Q: What does r2SCAN+D3(BJ)-ATM+SOC give for Ir2CuZn5 (I4/mmm) (remark: doubtful)?
A: The N(E) within ~0.4 eV of EF is 0.329 states/eV per atom.

Task: estimate the HSE06 result for a Bi-on-Ti substitution (Bi_Ti) in rhombohedral Ti3AlC (R-3m, no. 166) (1/21 substitution).
Answer: N(E) within ~0.4 eV of EF 0.491 states/eV per atom

Task: estimate the HSE06 result for a Fe-on-Ti substitution (Fe_Ti) in hexagonal Ti2InN (P63/mmc, no. 194) (1/16 substitution).
Answer: N(E) within ~0.4 eV of EF 0.335 states/eV per atom, spin polarization ratio near the Fermi energy -0.65 %, cell spin magnetic moment 2.168 Bohr magnetons and highest spin moment of any atom 3.111 Bohr magnetons

Task: estimate the r2SCAN result for a Cu-on-Zn substitution (Cu_Zn) (site 1 of 4) in trigonal Ta3MoZn8 (P3m1, no. 156) (1/24 substitution).
Answer: N(E) within ~0.4 eV of EF 0.379 states/eV per atom

Q: What does r2SCAN+D3(BJ) give for a neutral Ru-site vacancy (V_Ru) in trigonal RuRh2Ga3 (P-3m1, no. 164) (36 atoms/cell)?
A: The N(E) within ~0.4 eV of EF is 0.265 states/eV per atom.

Task: estimate the r2SCAN+D3(BJ)-ATM result for a Cd-on-In substitution (Cd_In) (14-fold site) in tetragonal Y5AgIn4 (P4/mmm, no. 123) (1/16 substitution).
Answer: N(E) within ~0.4 eV of EF 0.631 states/eV per atom

Q: What does r2SCAN+SOC give for tetragonal In4SbSe3 (I4/mmm, no. 139)?
A: The N(E) within ~0.4 eV of EF is 0.323 states/eV per atom.

Q: What does LDA give for a Pb-on-Co substitution (Pb_Co) in CsCl-type cobalt aluminide (1/16 substitution)?
A: The N(E) within ~0.4 eV of EF is 0.590 states/eV per atom, the spin polarization ratio near the Fermi energy is 4.73 %, the cell spin magnetic moment is 2.326 Bohr magnetons and the highest spin moment of any atom is 0.192 Bohr magnetons.

Task: estimate the PBEsol result for neutral N in an interstitial position (N_i) in tetragonal Mg2Au4AgZn (P4/mmm, no. 123) (32 atoms/cell).
Answer: N(E) within ~0.4 eV of EF 0.259 states/eV per atom

Q: What does HSE12s give for a Ga-on-Sn substitution (Ga_Sn) (site 2 of 2) in trigonal TaSn2PtSe8 (P3m1, no. 156) (doped with 12.5% gallium)?
A: The N(E) within ~0.4 eV of EF is 0.222 states/eV per atom.

Task: estimate the r2SCAN result for a neutral Sr-site vacancy (v_Sr) (site 2 of 2) in orthorhombic Sr4MoVO8 (Cmmm, no. 65) (28 atoms/cell).
Answer: N(E) within ~0.4 eV of EF 0.245 states/eV per atom and highest spin moment of any atom 1.109 Bohr magnetons

Task: estimate the r2SCAN result for a neutral Te interstitial in CaLa4Te5 (I4/m) (30-atom cell).
Answer: N(E) within ~0.4 eV of EF 0.523 states/eV per atom

Q: What does r2SCAN+D3(BJ) give for trigonal Ta5CdS12 (P3, no. 143) (pair in the far arrangement)?
A: The N(E) within ~0.4 eV of EF is 0.331 states/eV per atom.

Q: What does r2SCAN+SOC give for an Ir-on-Pt substitution (Ir_Pt) in tetragonal PtZn3 (I4/mmm, no. 139) (1/9 substitution)?
A: The N(E) within ~0.4 eV of EF is 0.228 states/eV per atom.

Q: What does HSE06 give for LaRhP (I41md)?
A: The N(E) within ~0.4 eV of EF is 0.410 states/eV per atom.

Q: What does vdW-DF-C09 give for a N-on-C substitution (N_C) (site 1 of 2) in hexagonal Ta4GaC3 (P63/mmc, no. 194) (doped with 16.7% nitrogen)?
A: The N(E) within ~0.4 eV of EF is 0.311 states/eV per atom.

Q: What does LDA give for hexagonal Zr5Sn3C (P63/mcm, no. 193)?
A: The N(E) within ~0.4 eV of EF is 0.564 states/eV per atom.

Q: What does r2SCAN give for Pt substituting for Co in TaNbRu5Co (P4/mmm) (1 in 4)?
A: The N(E) within ~0.4 eV of EF is 1.020 states/eV per atom.

Task: estimate the r2SCAN+rVV10 result for a neutral Y vacancy (next to 8 Mg and 6 Y) in Mg2Y3Sc (P4/mmm) (54-atom cell).
Answer: N(E) within ~0.4 eV of EF 1.254 states/eV per atom

Q: What does HSE06 give for a neutral Ga vacancy (site 1 of 3) in Sc2RhGa8 (P4/mmm) (33-atom cell)?
A: The N(E) within ~0.4 eV of EF is 0.262 states/eV per atom.

Task: estimate the r2SCAN result for monoclinic PtCd3Ag (Cm, no. 8).
Answer: N(E) within ~0.4 eV of EF 0.268 states/eV per atom and ΔH_mix relative to PtAg4 (I4/m) and PtCd4 (I4/m) -53.23 meV per atom

Task: estimate the rVV10 result for the neutral Rb self-interstitial (Rb_i) in tetragonal RbO8 (P4/mmm, no. 123) (36 atoms/cell).
Answer: N(E) within ~0.4 eV of EF 0.486 states/eV per atom

Q: What does PBEsol give for an As-on-P substitution (As_P) (9-fold site) in hexagonal Mn3Ru3ZnP4 (P-6m2, no. 187) (1/12 substitution)?
A: The N(E) within ~0.4 eV of EF is 0.680 states/eV per atom, the spin polarization ratio near the Fermi energy is -5.74 %, the cell spin magnetic moment is 13.1 Bohr magnetons and the highest spin moment of any atom is 1.528 Bohr magnetons.

Q: What does SCAN+rVV10 give for Pb substituting for Ru in CsCl-type RuSi (Pm-3m) (12.5% Pb)?
A: The N(E) within ~0.4 eV of EF is 0.553 states/eV per atom.

Task: estimate the r2SCAN result for a Bi-on-Sn substitution (Bi_Sn) in orthorhombic SrIr2GaSn (Cmme, no. 67) (1/6 substitution).
Answer: N(E) within ~0.4 eV of EF 0.423 states/eV per atom

Task: estimate the rSCAN result for an In-on-Ti substitution (In_Ti) in L12 TiIr3 (Pm-3m, no. 221) (1/8 substitution).
Answer: N(E) within ~0.4 eV of EF 0.742 states/eV per atom

Task: estimate the rVV10 result for 4H(b)-tantalum diselenide.
Answer: N(E) within ~0.4 eV of EF 0.584 states/eV per atom

Task: estimate the r2SCAN result for Mg6BiSbN (F-43m).
Answer: N(E) within ~0.4 eV of EF 0.394 states/eV per atom and ΔH_mix relative to Mg6Bi2N (Fm-3m) and Mg6Sb2N (Fm-3m) 3.218 meV per atom

Task: estimate the r2SCAN+SOC result for neutral antisite In on the Zn sublattice (In_Zn) (site 3 of 3) in monoclinic Zn12In (C2/m, no. 12) (26 atoms/cell).
Answer: N(E) within ~0.4 eV of EF 0.291 states/eV per atom

Task: estimate the PBEsol result for neutral antisite La on the Al sublattice (La_Al) (site 1 of 3) in tetragonal La2Ag3CuAl4 (P-4m2, no. 115) (40 atoms/cell).
Answer: N(E) within ~0.4 eV of EF 0.626 states/eV per atom

Task: estimate the HSE12 result for rhombohedral TiNb3C2N2 (R3m, no. 160).
Answer: N(E) within ~0.4 eV of EF 0.228 states/eV per atom

Q: What does PBEsol give for Ga substituting for Al (site 3 of 3) in FeCo6Al5 (C2/m) (1 in 15)?
A: The N(E) within ~0.4 eV of EF is 0.509 states/eV per atom, the spin polarization ratio near the Fermi energy is 14.23 %, the cell spin magnetic moment is 15.78 Bohr magnetons and the highest spin moment of any atom is 2.752 Bohr magnetons.